Simulation summary

When Cs2LiAsO4 (space group Cmc21) is calculated with r2SCAN meta-GGA, the mean on site force constant (Cs) is 40 N/m, the mean on site force constant (Li) is 72 N/m, the mean on site force constant (As) is 786 N/m and the mean on site force constant (O) is 225 N/m.

We ran r2SCAN+U and HSE06 on Pr2NiZrO6 (space group P21/c) and found that its static permittivity is 20.5.

We ran r2SCAN meta-GGA on LaCu2ScO2Se2 (space group P4mm) and found that its volume is 16.5 Å³/atom.

We ran r2SCAN+rVV10 on Cs3OCl (space group Pnma) and found that its rms displacement along one axis at 0 K (Cs) is 0.050 Å, its rms displacement along one axis at 0 K (O) is 0.080 Å and its rms displacement along one axis at 0 K (Cl) is 0.071 Å.

When Hf5Ge3 (space group P63/mcm) (at 600 K) is calculated with r2SCAN meta-GGA, the cubic forces at classical thermal displacements percent of harmonic is 17, the four phonon percent of heat carrying phonons scattering is 7 and the tunnelling percent of conductivity is 4.

We ran r2SCAN meta-GGA on Ag2Cr2AsS6 (space group C2/m) (remark: has imaginary modes; may be too low, without LO-TO splitting) and found that its highest phonon frequency is 390 cm-1.

We ran r2SCAN meta-GGA on gamma-Zn3(PO4)2 (space group P21/c) (at 300 K) and found that its lattice thermal conductivity is 1.3 W/(m K), its isotopically pure lattice thermal conductivity is 1.3 W/(m K), its lattice thermal conductivity in 100 nm grains is 1.2 W/(m K), its lattice thermal diffusivity is 0.58 mm²/s, its isochoric heat capacity is 2.31 MJ/(m³ K) and its heat capacity weighted anharmonic linewidth percent of frequency is 5.2.

When Cs2Al2O(AsO4)2 (space group P-1) is calculated with r2SCAN meta-GGA, the rms displacement at 298 K (As, a) is 0.091 Å, the rms displacement at 298 K (As, b) is 0.105 Å, the rms displacement at 298 K (As, c) is 0.103 Å, the rms displacement at 298 K (O, a) is 0.132 Å, the rms displacement at 298 K (O, b) is 0.142 Å and the rms displacement at 298 K (O, c) is 0.138 Å.